## monoclinic HfO2 (P21/c), C on O's site next to La on Hf's site, charge -2, spin 1/2, on the O site with 4 Hf at a mean 2.20 Å, about C1 symmetry, nucleus: O with 3 Hf at 2.04 to 2.17 Å, 2.85 Å from the atom with the most spin
r2SCAN on HSE06 geometries results
oxygen-17 quadrupole coupling constant (QCC): -0.69 MHz
Voronoi spin population of the atom: 0.033 electrons